Computed values

C15H13ClO4 [P-1] by r2SCAN+rVV10 -> me* at 5° from b 2.7 mₑ, electron effective mass at 11° from the a axis 6.4 mₑ, electron effective mass at 3° from the normal to the ab plane 36 mₑ
LiNbF6 (lithium niobium fluoride) [R-3] by DFT-r2SCAN -> in-plane (ab) electron effective mass 37 mₑ, electron effective mass along c 23 mₑ
CoSb2F12 [P-1] by r2SCAN+U+rVV10 -> electron effective mass at 6° from the normal to the ac plane 0.72 mₑ, electron effective mass at 20° from the a axis 0.78 mₑ, me* (12° from [101]) 0.81 mₑ
C10H7N3O [P-1] by r2SCAN+rVV10 -> me* (18° from [1−10]) 1.7 mₑ, me* (10° from [110]) 6.9 mₑ, electron effective mass at 3° from the normal to the ab plane 38 mₑ
ScIn3S6 [R3] by DFT-r2SCAN -> in-plane (ab) electron effective mass 0.39 mₑ, electron effective mass along c 0.78 mₑ
KNa2IrN2 (potassium sodium iridium nitride) [Pnnm] by DFT-r2SCAN -> electron effective mass along b 2.2 mₑ, electron effective mass along [100] 2.9 mₑ, electron effective mass along c 3.6 mₑ
CdMn2SnCl8 [P2/m] by r2SCAN+U+rVV10 -> electron effective mass along [100] 1.2 mₑ, electron effective mass along b 1.7 mₑ, electron effective mass along c 21 mₑ
Li14Mn2S9 (lithium manganese sulfide) [P-3] by DFT-r2SCAN -> in-plane (ab) electron effective mass 1.1 mₑ, electron effective mass along c 1.3 mₑ
CaMoON2 [P1] by DFT-r2SCAN -> electron effective mass at 20° from the a axis 0.62 mₑ, me* (15° from [10−1]) 1.0 mₑ, electron effective mass at 18° from the normal to the ac plane 7.2 mₑ
Li4AgBr5 (lithium silver bromide) [P3m1] by r2SCAN+rVV10 -> in-plane (ab) electron effective mass 0.40 mₑ
K2Tl2HgBr6 (potassium thallium mercury bromide) [C2/m] by r2SCAN+rVV10 -> electron effective mass along [101] 0.77 mₑ, electron effective mass along b 1.3 mₑ, me* (3° from [10−1]) 23 mₑ
C22H27CoO6Ti [P1] by r2SCAN+rVV10 -> electron effective mass at 9° from the a axis 28 mₑ